## Al6N3P2As [Pm, #6]
r2SCAN results
mean distance from Al to its nearest neighbour: 1.940 Å